DFT results

[DFT-PBEsol] Ga4Nb5 (P63/mcm, no. 193), Li(Ga) defect (9-fold site), 1 in 16: DOS within ~0.4 eV of E_F = 0.535 states/eV per atom
[HISS] Mo3Ta2 (P4/mmm, no. 123): DOS within ~0.4 eV of E_F = 0.518 states/eV per atom
[DFT-HSE06] Ta3RuSe8 (Cm): DOS within ~0.4 eV of E_F = 0.345 states/eV per atom
[DFT-PBEsol] Zr2InN (P21/m), O substituting for N, 1 in 8: DOS within ~0.4 eV of E_F = 0.533 states/eV per atom
[DFT-PBEsol] Hf2Zr2CN3 (P3m1), Sn substituting for Zr (next to 6 N), 1 in 8: DOS within ~0.4 eV of E_F = 0.289 states/eV per atom
[DFT (LDA)] MoTiCN (P-3m1, no. 164), Vac(Ti)^× defect (next to 6 C), 32-atom cell: DOS within ~0.4 eV of E_F = 0.382 states/eV per atom
[DFT-r2SCAN] Rh2PuSi2 (I4/mmm, no. 139), Ga(Si) defect, 1 in 10 (remark: not the ground state): DOS within ~0.4 eV of E_F = 0.797 states/eV per atom, spin polarization near E_F = 50.09 %, M_tot per cell = 26.84 Bohr magnetons, maximum spin magnetic moment on a single atom = 5.086 Bohr magnetons
[DFT-r2SCAN] epsilon-Ti2N (P42/mnm, no. 136), Ta(Ti) defect, 1 in 16: DOS within ~0.4 eV of E_F = 0.459 states/eV per atom
[DFT-PBEsol] Al2TiSr3O9 (P-3m1, no. 164), Sn(Al) defect, 1 in 6: DOS within ~0.4 eV of E_F = 0.507 states/eV per atom
[SCAN+rVV10] Al6Cu2NiPt (Cm, no. 8): DOS within ~0.4 eV of E_F = 0.215 states/eV per atom
[MS-B86bl] Pd3Pt4Sb (C2/m, no. 12): DOS within ~0.4 eV of E_F = 0.996 states/eV per atom
[DFT-r2SCAN] PtNbSi (Pnma, no. 62), Ta(Nb) defect, 1 in 8: DOS within ~0.4 eV of E_F = 0.518 states/eV per atom
[DFT-PBEsol] AlCo2Mn (P4/mmm, no. 123): DOS within ~0.4 eV of E_F = 0.619 states/eV per atom, spin polarization near E_F = 61.18 %, maximum spin magnetic moment on a single atom = 2.691 Bohr magnetons
[DFT-PBEsol] Al3FeSi2 (Pbcn, no. 60), Ga(Si) defect, 1 in 8: DOS within ~0.4 eV of E_F = 0.278 states/eV per atom
[DFT-PBEsol] Zn2Pt2Ba (I4/mmm, no. 139), K(Ba) defect, 1 in 5: DOS within ~0.4 eV of E_F = 0.356 states/eV per atom
[DFT-r2SCAN] ZnPtSr (Pnma, no. 62): DOS within ~0.4 eV of E_F = 0.312 states/eV per atom
[rMS-RPBEl] GaFeMnMo (F-43m, no. 216), Ge(Ga) defect, 1 in 8: DOS within ~0.4 eV of E_F = 0.298 states/eV per atom
[AM05] Sc6Sn2O (P-3m1), neutral H interstitial, 27-atom cell: DOS within ~0.4 eV of E_F = 1.081 states/eV per atom
[DFT-PBEsol] AlTa4C3 MAX phase, Na(Ta) defect (3-fold site), 3.12% Na: DOS within ~0.4 eV of E_F = 0.257 states/eV per atom
[DFT-PBEsol] Ti3Hf4N7 (R3m, no. 160), C(N) defect (site 5 of 7), 4.76% C: DOS within ~0.4 eV of E_F = 0.343 states/eV per atom
[DFT-HSE06] Mg5AgZn2 (I4/mcm), Cd substituting for Zn, 25% Cd: DOS within ~0.4 eV of E_F = 0.287 states/eV per atom
[DFT-r2SCAN] SnCuSb (P3m1, no. 156): DOS within ~0.4 eV of E_F = 0.389 states/eV per atom
[DFT-r2SCAN] Ta2SrNaO6 (Cmmm, no. 65), Vac(O)^× defect (site 1 of 3), 30-atom cell: DOS within ~0.4 eV of E_F = 0.204 states/eV per atom
[r2SCAN+SOC] NbHf4TiC6 (P3m1, no. 156), N(C) defect (site 1 of 6), 1 in 24: DOS within ~0.4 eV of E_F = 0.181 states/eV per atom